GGA-PBEsol run on zinc-blende GaSb (F-43m), V substituting for Ga, 1 in 16 finished: net magnetic moment of the simulation cell (spin only) = 2 μB, largest local spin magnetic moment μ_spin = 1.936 μB
HSE run on In2Ba3Ge2(100) surface (Immm), 8.9 Å thick finished: E_vac − EF = 3.01 eV
PET-OMat-S (machine-learned potential) run on Ca2Al2O5 (dicalcium aluminate) (Ima2), Ta-on-Al substitution (4-fold site), 1 of 8 replaced finished: ΔE_sub = 3.68 eV
r²SCAN run on Rh6HfSb (P4/mmm) finished: length of lattice vector a = 5.543 Å, unit-cell edge length c = 3.923 Å
SevenNet-l3i5 (machine-learned potential) run on TiMo6Co (C2/m), neutral Mo vacancy (next to 2 Co, 10 Mo and 2 Ti), 24-atom cell, from the pure elements finished: ΔEf = 2.35 eV
PET-MAD-S 1.6 (machine-learned potential) run on CdBeSe2 (Pmn21) finished: E_form = -0.81 eV per atom
HSE run on YBaF5 (P4/mmm), Gd-on-Y substitution, 1 of 4 replaced finished: calculated largest Eg near the Fermi energy = 8.823 eV, calculated gap between the highest occupied and lowest unoccupied levels = 8.823 eV, net magnetic moment of the simulation cell (spin only) = 7 μB, largest local spin magnetic moment μ_spin = 6.841 μB
HSE run on Co5Ge3 (P63/mcm) finished: net spin moment = 0.87 μ_B/atom
PET-OMat-S (machine-learned potential) run on Ni8Pt3Fe (P2/m), neutral antisite Fe on the Pt sublattice (next to 2 Fe and 10 Ni), 24 atoms per supercell, pure elements as reference finished: ΔEf = 0.33 eV
r²SCAN run on Rb2H2SeO2Cl4 (Cmc21), N-on-O substitution (3-fold site), 1 of 8 replaced (remark: doubtful: the cell's symmetry or starting geometry may have kept it from a lower structure) finished: average distance from the dopant site to its nearest neighbor = 1.601 Å, change in average atomic volume = 0.225 %
r²SCAN run on ZnFe5(010) surface (Cmmm), 11.8 Å thick finished: E_vac − EF = 4.77 eV
r²SCAN+SOC run on Mg11PbNb4Ir16 (I4/mmm) finished: electronic density of states near the Fermi level (within about 0.4 eV) = 0.189 states/eV per atom